{"compound": "N8PbSi5", "space_group": "I-4", "method": "PBEsol", "CBM effective mass [m_0]": 0.51}
{"compound": "CdF7Na2V", "space_group": "Imma", "method": "r2SCAN", "magnetization M [μ_B/atom]": 0.18}
{"compound": "ordered HgS0.5Se0.5", "space_group": "P-4m2", "system": "+0.5% uniaxial deformation along [001]", "method": "PBEsol", "unit-cell parameter a [Å]": 4.244, "unit-cell parameter c [Å]": 6.051, "mass density [g cm⁻³]": 7.804, "average nearest-neighbour interatomic distance [Å]": 2.585, "shortest Se nearest-neighbour distance [Å]": 2.650, "longest Se–neighbour distance in the first coordination sphere [Å]": 2.650}
{"compound": "ordered Ga0.5Al0.5As0.5P0.5", "space_group": "Cm", "system": "+3% strain along [100], no Poisson relaxation", "method": "LAK", "harmonic mean of the directional hole effective masses [m_0]": 0.282}